DFT results

monoclinic HfO2, O–Ti defect pair (O_i–Ti_Hf), charge -1, spin 1/2, about C1 symmetry, nucleus: O with 2 O at 2.03 to 2.30 Å and 3 Hf at 2.12 to 2.32 Å, part of the defect and with the most spin by r²SCAN on HSE06 geometries (remark: this charge is never the stable one) → quadrupole coupling eQVzz/h of ¹⁷O -8.03 MHz, net spin on the atom (in its Voronoi cell) 0.564 electrons
corundum (Al2O3), Mn on the Al site (MnAl), charge 0, spin 2, about C1 symmetry, nucleus: O with 3 Al at 1.87 to 2.00 Å and 1 Mn at 1.88 Å, 1.88 Å from the atom with the most spin by r²SCAN on HSE06 geometries (remark: the sign means little, as η is near 1) → quadrupole coupling eQVzz/h of ¹⁷O 2.79 MHz
HfZrO4 in Pc, Cr on the Hf site (CrHf), polar orthorhombic phase, Hf and Zr in alternate (001) planes, charge 0, spin 1, about C1 symmetry, nucleus: O with 1 Cr at 1.96 Å, 1 Hf at 2.03 Å and 1 Zr at 2.15 Å, 1.96 Å from the atom with the most spin by r²SCAN on HSE06 geometries → quadrupole coupling eQVzz/h of ¹⁷O -3.14 MHz, net spin on the atom (in its Voronoi cell) 0.025 electrons
alpha-quartz GeO2, H–Al defect pair (H_i–Al_Ge), charge +1, spin 1/2, about C1 symmetry, nucleus: O with 1 Al at 1.69 Å and 1 Ge at 1.73 Å, 2.8 Å from the atom with the most spin by r²SCAN on HSE06 geometries (remark: HSE06, which gave the structure, may spread the hole too far) → quadrupole coupling eQVzz/h of ¹⁷O -5.01 MHz, net spin on the atom (in its Voronoi cell) 0.084 electrons
monoclinic Ga2O3, Mo on the Ga site (MoGa), charge 0, spin 3/2, on the Ga site with 6 O at a mean 2.00 Å, about Cs symmetry, nucleus: O with 2 Ga at 1.82 Å and 1 Mo at 2.06 Å, 2.06 Å from the atom with the most spin by r²SCAN on HSE06 geometries → quadrupole coupling eQVzz/h of ¹⁷O 5.87 MHz, net spin on the atom (in its Voronoi cell) 0.096 electrons
cubic In2O3, Br on the O site (BrO), charge +2, spin 1/2, about C1 symmetry, nucleus: O with 4 In at 2.12 to 2.25 Å, 2.69 Å from the atom with the most spin by r²SCAN on HSE06 geometries → quadrupole coupling eQVzz/h of ¹⁷O -2.11 MHz, net spin on the atom (in its Voronoi cell) 0.068 electrons
anatase TiO2 in I41/amd, Ni on Ti's site, charge +1, spin 1/2, about Cs symmetry, nucleus: O with 1 Ni at 1.84 Å and 2 Ti at 2.17 to 2.39 Å, with the most spin by r²SCAN on HSE06 geometries (remark: a lower, rearranged state exists) → quadrupole coupling eQVzz/h of ¹⁷O -11.6 MHz, net spin on the atom (in its Voronoi cell) 0.862 electrons
MgO, Li on the Mg site (LiMg), charge +1, spin 1, about Cs symmetry, nucleus: O with 6 Mg at 2.06 to 2.13 Å, 2.95 Å from the atom with the most spin, mean of 2 alike by r²SCAN on HSE06 geometries (remark: HSE06, which gave the structure, may spread the hole too far) → quadrupole coupling eQVzz/h of ¹⁷O -0.62 MHz, net spin on the atom (in its Voronoi cell) 0.036 electrons
monoclinic ZrO2 in P21/c, Cl on O's site next to interstitial H, charge -1, spin 1/2, on the O site with 3 Zr at a mean 2.09 Å, about C1 symmetry, nucleus: O with 4 Zr at 2.14 to 2.23 Å, 2.17 Å from the atom with the most spin by r²SCAN on HSE06 geometries → quadrupole coupling eQVzz/h of ¹⁷O -0.86 MHz, net spin on the atom (in its Voronoi cell) 0.032 electrons
α-quartz SiO2, Zr–As defect pair (ZrSi–AsSi), charge 0, spin 1/2, about C1 symmetry, nucleus: O with 1 Si at 1.63 Å and 1 As at 1.79 Å, 1.79 Å from the atom with the most spin by r²SCAN on HSE06 geometries (remark: this charge is never the stable one) → quadrupole coupling eQVzz/h of ¹⁷O -6.29 MHz, net spin on the atom (in its Voronoi cell) 0.186 electrons
ZrSiO4 in I41/amd, Y on Zr's site next to a vacancy of O, charge 0, spin 1/2, about Cs symmetry, nucleus: O with 1 Si at 1.63 Å and 2 Zr at 2.13 to 2.32 Å, 3.31 Å from the atom with the most spin, mean of 2 alike by hybrid DFT (HSE06) (remark: this charge is never the stable one; the sign means little, as η is near 1) → quadrupole coupling eQVzz/h of ¹⁷O -2.94 MHz, field-gradient asymmetry η 0.92
antiferrodistortive SrTiO3, Os on the Ti site (OsTi), charge +2, spin 1, about C1 symmetry, nucleus: O with 1 Os at 1.88 Å, 1 Ti at 2.12 Å and 2 Sr at 2.71 to 2.79 Å, 1.88 Å from the atom with the most spin, mean of 2 alike by PBEsol on HSE06 geometries (remark: some of the distortion may be the host's own; the sign means little, as η is near 1) → quadrupole coupling eQVzz/h of ¹⁷O -2.44 MHz
InGaZnO4 in P2/m, Rh on the Ga site (RhGa), Ga and Zn ordered in rows, charge -1, spin 1/2, about Cs symmetry, nucleus: O with 2 Zn at 1.92 Å, 1 Ga at 1.96 Å and 1 Rh at 2.25 Å, 2.25 Å from the atom with the most spin by r²SCAN on HSE06 geometries → quadrupole coupling eQVzz/h of ¹⁷O -0.75 MHz, net spin on the atom (in its Voronoi cell) 0.099 electrons
hexagonal La2O3, Zr–Si defect pair (ZrLa–SiLa), charge +1, spin 1/2, about Cs symmetry, nucleus: O with 1 Si at 1.65 Å, 1 Zr at 2.45 Å and 2 La at 2.62 Å, 2.45 Å from the atom with the most spin by r²SCAN on HSE06 geometries (remark: this charge is never the stable one) → quadrupole coupling eQVzz/h of ¹⁷O -2.87 MHz, net spin on the atom (in its Voronoi cell) 0.042 electrons
wurtzite AlN in P63mc, C on N's site next to O on N's site, charge +1, spin 1/2, about C1 symmetry, nucleus: O with 4 Al at 1.93 to 1.96 Å, part of the defect, 3.13 Å from the atom with the most spin by r²SCAN on HSE06 geometries (remark: the sign means little, as η is near 1) → quadrupole coupling eQVzz/h of ¹⁷O -0.48 MHz